DFT results

r2SCAN predicts that Mn7GeN2 [P4/mmm] has a per-atom electron population of the occupied Mn(3d) states of 5.6, an E_F-referenced center of mass of the occupied Mn 3d partial DOS of -3.28 eV, a per-atom electron population of the occupied Ge(4s) states of 1.6, an E_F-referenced center of mass of the occupied Ge 4s partial DOS of -9.24 eV, a per-atom electron population of the occupied Ge(4p) states of 3.5 and an E_F-referenced center of mass of the occupied Ge 4p partial DOS of -3.55 eV.

r2SCAN gives Ag6F8Hg [R-3] a per-atom electron population of the occupied Ag(4d) states of 9.9, a band center ε_4d − E_VBM of occupied Ag states of -1.29 eV, a per-atom electron population of the occupied Hg(5d) states of 9.9, a band center ε_5d − E_VBM of occupied Hg states of -4.82 eV, a per-atom electron population of the occupied F(2p) states of 5.7 and a band center ε_2p − E_VBM of occupied F states of -3.59 eV.

r2SCAN gives Rh2IrO6 [Pnnm] a per-atom electron population of the occupied Rh(4d) states of 7.1, an E_F-referenced center of mass of the occupied Rh 4d partial DOS of -3.10 eV, a per-atom electron population of the occupied Ir(5d) states of 6.5, an E_F-referenced center of mass of the occupied Ir 5d partial DOS of -3.82 eV, a per-atom electron population of the occupied O(2p) states of 4.8 and an E_F-referenced center of mass of the occupied O 2p partial DOS of -4.65 eV.

r2SCAN gives InSn3Zr5 [P6_3/mcm] a per-atom electron population of the occupied Zr(4d) states of 3.2, an E_F-referenced center of mass of the occupied Zr 4d partial DOS of -1.57 eV, a per-atom electron population of the occupied In(5s) states of 1.1, an E_F-referenced center of mass of the occupied In 5s partial DOS of -6.02 eV, a per-atom electron population of the occupied In(5p) states of 2.1 and an E_F-referenced center of mass of the occupied In 5p partial DOS of -2.90 eV.

r2SCAN gives Co2RhSi2Y [Imma] a per-atom electron population of the occupied Si(3p) states of 2.9 and an E_F-referenced center of mass of the occupied Si 3p partial DOS of -4.29 eV.

r2SCAN predicts that TaFe2 [P63/mmc] has a per-atom electron population of the occupied Ta(5d) states of 4.1, an E_F-referenced center of mass of the occupied Ta 5d partial DOS of -2.54 eV, a per-atom electron population of the occupied Fe(3d) states of 6.7 and an E_F-referenced center of mass of the occupied Fe 3d partial DOS of -2.74 eV.

r2SCAN gives Ag4CuPd4 [I4/mmm] a per-atom electron population of the occupied Pd(4d) states of 9.5, an E_F-referenced center of mass of the occupied Pd 4d partial DOS of -2.05 eV, a per-atom electron population of the occupied Cu(3d) states of 9.8, an E_F-referenced center of mass of the occupied Cu 3d partial DOS of -2.06 eV, a per-atom electron population of the occupied Ag(4d) states of 9.8 and an E_F-referenced center of mass of the occupied Ag 4d partial DOS of -4.44 eV.

r2SCAN predicts that AlGeNi6 [P4/mmm] has a per-atom electron population of the occupied Ni(3d) states of 8.9, an E_F-referenced center of mass of the occupied Ni 3d partial DOS of -2.06 eV, a per-atom electron population of the occupied Al(3p) states of 2.4, an E_F-referenced center of mass of the occupied Al 3p partial DOS of -4.35 eV, a per-atom electron population of the occupied Ge(4s) states of 1.5 and an E_F-referenced center of mass of the occupied Ge 4s partial DOS of -9.70 eV.

r2SCAN gives Ir3Rh [Cmmm] a per-atom electron population of the occupied Rh(4d) states of 8.1, an E_F-referenced center of mass of the occupied Rh 4d partial DOS of -3.45 eV, a per-atom electron population of the occupied Ir(5d) states of 7.8 and an E_F-referenced center of mass of the occupied Ir 5d partial DOS of -3.88 eV.

r2SCAN+U predicts that AcNpO6Sc [P-31c] has a per-atom electron population of the occupied Np(6d) states of 1.6, a band center ε_6d − E_VBM of occupied Np states of -3.30 eV, a per-atom electron population of the occupied Np(5f) states of 3.5, a band center ε_5f − E_VBM of occupied Np states of -1.44 eV, a per-atom electron population of the occupied O(2p) states of 4.6 and a band center ε_2p − E_VBM of occupied O states of -2.13 eV.

r2SCAN gives AgC2O6Rb2 [C2/m] a per-atom electron population of the occupied Rb(4p) states of 6.0, a band center ε_4p − E_VBM of occupied Rb states of -9.43 eV, a per-atom electron population of the occupied Ag(4d) states of 9.5, a band center ε_4d − E_VBM of occupied Ag states of -3.40 eV, a per-atom electron population of the occupied C(2p) states of 1.4 and a band center ε_2p − E_VBM of occupied C states of -6.43 eV.

r2SCAN predicts that Ge4La2Zr3 [P2_1/c] has a per-atom electron population of the occupied Ge(4s) states of 1.3, an E_F-referenced center of mass of the occupied Ge 4s partial DOS of -8.38 eV, a per-atom electron population of the occupied Ge(4p) states of 3.0 and an E_F-referenced center of mass of the occupied Ge 4p partial DOS of -2.32 eV.

r2SCAN predicts that NbTa2V [P4/mmm] has a per-atom electron population of the occupied Ta(5d) states of 4.0, an E_F-referenced center of mass of the occupied Ta 5d partial DOS of -1.85 eV, a per-atom electron population of the occupied Nb(4d) states of 4.4, an E_F-referenced center of mass of the occupied Nb 4d partial DOS of -1.77 eV, a per-atom electron population of the occupied V(3d) states of 3.8 and an E_F-referenced center of mass of the occupied V 3d partial DOS of -1.57 eV.

r2SCAN gives La3Ir3Ga [Cmcm] a per-atom electron population of the occupied La(5d) states of 2.2, an E_F-referenced center of mass of the occupied La 5d partial DOS of -2.46 eV, a per-atom electron population of the occupied La(4f) states of 0.2, an E_F-referenced center of mass of the occupied La 4f partial DOS of -2.01 eV, a per-atom electron population of the occupied Ir(5d) states of 8.0 and an E_F-referenced center of mass of the occupied Ir 5d partial DOS of -2.47 eV.

r2SCAN gives AlSi3Sr4 [Pmm2] a per-atom electron population of the occupied Al(3p) states of 2.8, an E_F-referenced center of mass of the occupied Al 3p partial DOS of -1.70 eV, a per-atom electron population of the occupied Si(3p) states of 3.6 and an E_F-referenced center of mass of the occupied Si 3p partial DOS of -2.22 eV.

r2SCAN+rVV10 predicts that Au3Sn2Bi2 [C2/m] has a per-atom electron population of the occupied Bi(6s) states of 1.9, an E_F-referenced center of mass of the occupied Bi 6s partial DOS of -11.04 eV, a per-atom electron population of the occupied Bi(6p) states of 3.2 and an E_F-referenced center of mass of the occupied Bi 6p partial DOS of -3.15 eV.